Computed values

r²SCAN+rVV10 gives the In-Sn-Bi compound InSn₂Bi (space group I4/mmm) a volume per atom of 29.3 Å³/atom.
r²SCAN gives N1 O1 Sc2 (space group C2/c) a rigidity modulus of 147 GPa, an E-modulus of 355 GPa, a Poisson's coefficient ν of 0.21, a density of 4.46 g/cc, a K of 200 GPa and an A^U of 0.02.
r²SCAN gives Hf4InSnN2 (space group P-6m2) a DOS at EF with SOC of 0.37 per eV per atom.
r²SCAN gives Mg (space group R3̄m) a resistivity–mean free path product along the worst axis of 11.1 ×10⁻¹⁶ Ω m².